At the r2SCAN+rVV10 level, a surface F atom (bonded to 3 Al; 1.5 Å below the surface's top heavy atom; one of 10 alike) of fluorinated α-Al2O3(1-102), with 8.2 terminal F and 8.2 bridging F per nm² (remark: the surface is metastable, as it has a lower form) shows a shortest bond length F-Al of 1.86 Å and a longest bond length F-Al of 2.05 Å.